First-principles data

According to AM05, EuIr2Si2 [I4/mmm] has a magnetization M of 1.34 μ_B/atom.